compound  space group  case  method  net spin moment of the cell [μB]  largest spin moment on one atom [μB]
alpha-GeSe  Pnma  Fe substituting for Ge, 1 in 16  SOGGA11  4  3.220